Calculated properties

- double perovskite Ba2YSbO6 [Fm-3m], +6.75% shear strain between [110] and [001]: HSE06 calculated band gap Eg 5.68 eV
- BaSiP2O8 [C2/m], -2.4% biaxial (001) strain at constant perpendicular cell length: LDA calculated direct band gap 5.596 eV